Crystal, Symmetry, Case, Method, Result
K2CdSiSe4, I-42m, on the lattice of K2CdSiTe4, HSE06 hybrid DFT, theoretical minimum vertical band gap 2.719 eV
orthorhombic Rb₂CuBr₃Cl, "Amm2, orthorhombic", lattice fixed to that of Rb₂AgBr₃Cl, HSE06 hybrid DFT, lowest zone-center optical phonon frequency (negative if imaginary) 31.61 cm⁻¹